r²SCAN+rVV10 gives BiAuHfTe$_4$ in Cm (spin-restricted) a density of 8.19 g/cm³ and a cohesive energy of 3.75 eV/atom. r²SCAN+rVV10 predicts that Rb$_3$Cr$_2$Se$_4$ in C2/c has a formation energy of -1.03 eV/atom. r2SCAN predicts that CuMgMo$_2$N$_3$ in Pc has a net magnetic moment of 0.00 μB/atom. diffusion Monte Carlo on cohesion (with LDA's fixed nodes, against r²SCAN+rVV10) predicts that cristobalite-type boron arsenate in I$\bar{4}$ has a correction by diffusion Monte Carlo to the cohesive energy of -0.04 eV per atom. r²SCAN+U gives BeCoAlO4 in Pnma a shear modulus of 158 GPa and a Young's modulus of 391 GPa. r²SCAN+rVV10 gives AlSnTaO$_6$ in Pnc2 a formation energy of -2.79 eV/atom. r2SCAN gives the (211) surface of LiAlSe2 in I-42d a surface energy of 0.64 J/m2. r²SCAN+rVV10 predicts that Mg$_2$FeO$_3$(OH)$_2$ in P6$_3$/mmc has a calculated band gap of 1.37 eV.